free-standing (101) slab of tetragonal (P42/nmc) Hf0.5Zr0.5O2 with 5 cation layers, indices based on a 3.6 × 3.6 × 5.2 Å unit cell, alternating Hf/Zr layers, 4 NH substituted for O per 45 Å² on each side by r2SCAN+rVV10 (remark: not checked against measurements; sensitive to the arrangement of H) -> Δd_1,2/d_bulk (cation layers counted from the higher-vacuum-level face) -2.1 %, Δd_2,3/d_bulk (cation layers counted from the higher-vacuum-level face) 1.4 %, Δd_3,4/d_bulk (cation layers counted from the higher-vacuum-level face) 1.6 %, Δd_4,5/d_bulk (cation layers counted from the higher-vacuum-level face) -1.9 %
free-standing (211) slab of antipolar orthorhombic (Pbca) HfO2 with 5 cation layers, HF adsorbed on both surfaces at 3 per 89 Å² each, indexed to lattice parameters 10.0, 5.2 and 5.0 Å by r2SCAN+rVV10 (remark: not checked against measurements) -> percentage change from bulk in the separation of cation layers 1 and 2 (labelled from the surface inwards, mean of upper and lower faces) 0.4 %, percentage change from bulk in the separation of cation layers 2 and 3 (labelled from the surface inwards, mean of upper and lower faces) 0.1 %
a free-standing (100) film of 6 cation layers cut from non-polar orthorhombic (Pbcn) ZrO2, indexed on a 5.0 × 5.6 × 5.2 Å cell, with 1 × (O replaced by NH) on each face per 29 Å² cell by r2SCAN+rVV10 (remark: not checked against measurements; the Pbcn crystal isn't quite a minimum; it may have no barrier to the lower form; only metastable) -> percentage change from bulk in the separation of cation layers 1 and 2 (labelled from the surface inwards, mean of upper and lower faces) -10.4 %, percentage change from bulk in the separation of cation layers 2 and 3 (labelled from the surface inwards, mean of upper and lower faces) 3.1 %, percentage change from bulk in the separation of cation layers 3 and 4 (labelled from the surface inwards, mean of upper and lower faces) -4.2 %
unsupported 6-cation-layer slab model of the rutile (P42/mnm) GeO2 (100) surface, 3 adsorbed HF per face in a 2×2 cell (51 Å²) by r2SCAN+rVV10 (remark: not checked against measurements; sensitive to the arrangement of H) -> Δd_1,2/d_bulk (cation layers counted from the higher-vacuum-level face) 0.2 %, Δd_2,3/d_bulk (cation layers counted from the higher-vacuum-level face) -0.1 %, Δd_3,4/d_bulk (cation layers counted from the higher-vacuum-level face) -0.1 %, Δd_4,5/d_bulk (cation layers counted from the higher-vacuum-level face) -0.1 %, Δd_5,6/d_bulk (cation layers counted from the higher-vacuum-level face) 0.0 %
a free-standing (110) film of 10 cation layers cut from rock salt (Fm-3m) ZnO, 2×2 cell, with 3 HF taken up on each face per 51 Å² cell by r2SCAN+rVV10 (remark: not checked against measurements) -> percentage change from bulk in the separation of cation layers 1 and 2 (labelled from the surface inwards, mean of upper and lower faces) 13.2 %, percentage change from bulk in the separation of cation layers 2 and 3 (labelled from the surface inwards, mean of upper and lower faces) -4.4 %, percentage change from bulk in the separation of cation layers 3 and 4 (labelled from the surface inwards, mean of upper and lower faces) 2.5 %, percentage change from bulk in the separation of cation layers 4 and 5 (labelled from the surface inwards, mean of upper and lower faces) -1.6 %, percentage change from bulk in the separation of cation layers 5 and 6 (labelled from the surface inwards, mean of upper and lower faces) 1.3 %